Formula; Space group; Functional; Result; expt.
tetragonal manganese thorium nitride Mn4ThN4; I4/m; r2SCAN+rVV10; magnetic moment 0.0 μB per atom; -
monoclinic niobium molybdenum oxide NbMo2O8; Cm; r2SCAN+U; atomic volume 14 Å³/atom; -
hexagonal Ag3PO4; P63mc; DFT (r2SCAN); "density ρ 6.25 g/cm^3; cohesive energy 4.14 eV/atom"; Ag3PO4 (cubic, P-43n): density 6.37 g/cm³ (298 K)
Li2Rh4Sn3; R-3m; DFT (r2SCAN); atomic volume 16 Å³/atom; -